Calculations on the (110) surface plane of inverse perovskite Tm₃InN with r2SCAN meta-GGA yield a work function of 2.9 eV.
Calculations on the (401) surface plane of iron cobalt silicide (Fe₈Co₂Si) [C2/m, monoclinic] with r2SCAN meta-GGA yield a work function of 4.6 eV.
Calculations on the (103) surface of PrAg2Si2 [I4/mmm] with r2SCAN meta-GGA yield a work function of 4.0 eV.
Calculations on the (105) surface plane of samarium nickel germanide (SmNi₂Ge₂) [I4/mmm, tetragonal] (without spin polarization) with r2SCAN meta-GGA yield a work function of 3.8 eV.
With r2SCAN meta-GGA, we obtain for the (101) surface plane of intermetallic YPdAl [Pnma, orthorhombic] a work function of 3.1 eV.
Calculations on the (101̄7) surface plane of actinium gallium telluride (Ac₂Ga₂Te) [R3̄m, rhombohedral] with r²SCAN+rVV10 yield a work function of 3.0 eV.
With r2SCAN meta-GGA, we obtain for the (112̄2) surface plane of Ti₅Si₃N [P6₃/mcm, hexagonal] a work function of 3.8 eV.
With r2SCAN meta-GGA, we obtain for the (111) surface plane of ε-dititanium nitride a work function of 4.2 eV.
With r2SCAN meta-GGA, we obtain for the (0001) surface plane of thallium hafnium telluride (TlHfTe₂) [P3̄m1, trigonal] a work function of 2.8 eV.
With r2SCAN meta-GGA, we obtain for the (100) surface plane of intermetallic HfFeAl [Cmcm, orthorhombic] a work function of 4.3 eV.
Calculations on the (012) surface of NbAl2 [Pnma] with r2SCAN meta-GGA yield a work function of 4.2 eV.
With r2SCAN meta-GGA, we obtain for the (0001) surface plane of intermetallic HgBi₂ [P3̄m1, trigonal] a work function of 3.9 eV.
Calculations on the (011̄8) surface plane of intermetallic Rh₄Cu [R3̄m, rhombohedral] with r2SCAN meta-GGA yield a work function of 4.9 eV.
With r2SCAN meta-GGA, we obtain for the (010) surface of Ti5Os [Cmmm] a work function of 4.3 eV.
Calculations on the (221) surface plane of intermetallic TiVTc₂ [Fm3̄m, cubic] with r2SCAN meta-GGA yield a work function of 4.0 eV.
Calculations on the (111̄) surface plane of niobium vanadium silicide (Nb₂V₃Si₄) [P2₁/c, monoclinic] with r2SCAN meta-GGA yield a work function of 4.7 eV.